compound & functional & remark & d$_{TS}$(ad–Ru), shortest, lowest-barrier hop [angstrom] & adatom height at the transition state of the easiest hop, relative to the clean surface's outermost atom [angstrom] & Bader charge at the transition state of the lowest-barrier hop [e] & size of the adatom's Hirshfeld spin moment at the activated state of the easiest hop [μ_B] \\
\hline
single Mo adatom on Al-substituted Ru(0001) (Al in 1/4 of the top layer) & DFT-PBEsol & the added element's arrangement is assumed & 2.18 & 1.51 & 0.04 & 0.00 \\